Calculated properties

KLaTe2 (R-3m)
functional: optB88-vdW
calculated E_gap: 1.44 eV

InGa2Al2As5 (#119), ε_[110] = +3%, uniaxial
functional: PBEsol
frequency of the lowest Γ-point optical mode (negative values denote imaginary frequencies): 49.29 cm^-1